Sc2MnCuSi4 (#38)
functional: GAM
D(E) averaged from about 0.2 eV below to about 0.2 eV above E_F: 0.493 states/eV per atom

Hf5C4O (Immm)
functional: AM05
D(E) averaged from about 0.2 eV below to about 0.2 eV above E_F: 0.186 states/eV per atom

Cu2TlAlSe4 (#121)
functional: DFT-r2SCAN
cell volume per atom: 23.6 Å³/atom

Cs2AgRhF6 (#225)
functional: DD-r2SCANH
calculated minimum direct energy gap: 5.797 eV
optical transition energy (median): 15.74 eV

KBa2O6I (#148), +0.8% uniaxial strain along [11-20]
functional: DFT-HSE06
remark: doubtful: the cells may differ in a second way, such as a distortion that only some of them made, so their differences needn't come from the stated change
calculated minimum direct energy gap: 5.160 eV
E_strain: -0.202 meV per atom
uniaxial stress (+ tensile, − compressive): 0.305 GPa

MoTaS2Se2 (#187), -0.8% biaxial strain in the (0001) plane
functional: rev-vdW-DF2
cell volume per atom: 19.6 Å³/atom

Al4B2N2As3P (#1)
functional: DFT-r2SCAN
optical transition energy (median): 5.380 eV

CaZrO3 (calcium zirconium trioxide) (#127)
functional: DFT-r2SCAN
formation energy from the elements: -3.57 eV atom⁻¹
experiment: CaZrO3 (Pnma): formation enthalpy -1766.9 kJ/mol (298 K)